* Mo (Im-3m), (100) cleavage through a layer of substitutional Ge on Mo sites, 2.52 Ge atoms/nm² (1 per 4 primitive surface cells), charge-neutral supercell, cleaved between atomic layers 1.58 Å apart: r2SCAN+rVV10 on r2SCAN geometries (remark: the same calculation in r2SCAN missed its lab check; r2SCAN probably overstates the clean faces' magnetism) change in the relaxed work of separation per Ge atom (its segregation energy from the crystal to the new surface, negative if it embrittles) -2.02 eV, relative change in the relaxed work of separation (from the pure crystal's) -10.9 %